Computed values

With r²SCAN with spin–orbit coupling, we obtain for As3Rh (Im-3) (remark: The undoped crystal's own electrons and holes change the coefficient by 10 μV/K or more up to 10¹⁸ per cm³ at 300 K, up to 10¹⁹ at 600 K and up to 10¹⁹ at 900 K, and the second set's often at heavier doping and lower temperature too. Those values hang on the gap, and on giving electrons and holes the same relaxation time. r2SCAN can close a real gap. HSE06 gives these bands a gap of 0.04 eV) a 300 K conductivity-to-relaxation-time ratio (undoped) of 1.1 ×10¹⁸ per Ω m s, a 600 K conductivity-to-relaxation-time ratio (undoped) of 3.2 ×10¹⁸ per Ω m s and a 900 K conductivity-to-relaxation-time ratio (undoped) of 5.8 ×10¹⁸ per Ω m s.
With HSE06 with spin–orbit coupling, we obtain for ordered BaSe1.5S0.5 (P1) a 900 K conductivity-to-relaxation-time ratio (undoped) of 0.00098 ×10¹⁸ per Ω m s.
With HSE06 with spin–orbit coupling, we obtain for SrCuScTe2S (Cmcm) a 600 K conductivity-to-relaxation-time ratio (undoped) of 0.00049 ×10¹⁸ per Ω m s and a 900 K conductivity-to-relaxation-time ratio (undoped) of 0.017 ×10¹⁸ per Ω m s.
With r²SCAN with spin–orbit coupling, we obtain for KNdO3Pd (C2/m) (remark: The undoped crystal's own electrons and holes change the coefficient by 10 μV/K or more up to 10¹⁸ per cm³ at 600 K and up to 10²⁰ at 900 K, and the second set's often at heavier doping and lower temperature too. Those values, of which some even have their sign reversed, hang on the gap, and on giving electrons and holes the same relaxation time. r2SCAN usually makes a gap too narrow. In the DFT code and without spin-orbit coupling, HSE06 gives these bands a gap of 2.35 eV) a 600 K conductivity-to-relaxation-time ratio (undoped) of 0.0092 ×10¹⁸ per Ω m s and a 900 K conductivity-to-relaxation-time ratio (undoped) of 0.23 ×10¹⁸ per Ω m s.